First-principles data

| crystal | symmetry | case | theory | result |
|---|---|---|---|---|
| GdRuNiSi2 | No. 119 | +2.25% uniaxial strain parallel to [001] | DFT (PBE) | mean density of states in a window of roughly ±0.2 eV centred on EF 0.490 states/eV per atom; DOS spin polarization near EF 0.25 %; maximum local spin moment 6.802 μB; energy relative to the unstrained structure 4.149 meV atom⁻¹; uniaxial stress (+ tensile, − compressive) 3.676 GPa |
| NbMoSe4 | No. 187 | - | GFN1-xTB (tight binding) | mean density of states in a window of roughly ±0.2 eV centred on EF 0.807 states/eV per atom |